| Crystal | Symmetry | System | Functional | Result |
|---|---|---|---|---|
| V$_2$Si$_4$O$_{13}$ | C2 | element: Li | r2SCAN+U | mean binding energy of Li in the voids 3.36 eV; mean voltage on filling with Li 3.36 V; swelling on filling with Li -2.3 %; Li atoms taken up per formula unit 1; energy above rivals once filled with Li 67 meV per atom |
| FeVO4 | P-1 | element: Li | r2SCAN+U | mean binding energy of Li in the voids 3.05 eV; mean voltage on filling with Li 3.05 V; swelling on filling with Li -15.1 %; Li atoms taken up per formula unit 1; energy above rivals once filled with Li 23 meV per atom |
| TaVO$_5$ | Pnma | element: Li | r2SCAN+U | mean binding energy of Li in the voids 2.14 eV; mean voltage on filling with Li 2.14 V; swelling on filling with Li -1.8 %; Li atoms taken up per formula unit 1; energy above rivals once filled with Li 112 meV per atom |
| Tl$_2$WO$_6$ | P2/c | element: Li | hybrid DFT (HSE06) | mean binding energy of Li in the voids 3.42 eV; mean voltage on filling with Li 3.42 V; swelling on filling with Li 16.8 %; calculated band gap once filled with Li 2.34 eV |